DFT results

crystal; functional; remark; result
F-43m CdSe(110) on Fd-3m La2Zr2O7(110); r2SCAN+rVV10; -; "work per unit area to separate the interface into two free surfaces 0.501 J/m²; minimum atom–atom distance between film and substrate 2.19 Å; interfacial dipole energy 0.903 eV"
Mg in contact with Cd2SeTe(001); r2SCAN with HSE06 band edges; "this method failed a lab check: a barrier's change between two contacts on one III–V crystal; this method failed a lab check: a barrier's change between two nitrides or other such compounds on Si or Ge"; "barrier height Φ_Bn -0.352 eV; barrier height Φ_Bp 1.45 eV"
BaSiN2(010) (Cmce)/Si3Ge(112) (P-4m2) [diamond structure (110)]; r2SCAN+rVV10 with HSE06 band edges; -; "VBO (film − the substrate) -0.297 eV; CBO (film − the substrate) 3.02 eV"
film of Ca2SiO4(100) (Pnma) on GaSb(110) (F-43m); r2SCAN+rVV10; -; "work per unit area to separate the interface into two free surfaces 0.391 J/m²; minimum atom–atom distance between film and substrate 1.95 Å; interfacial dipole energy -1.00 eV"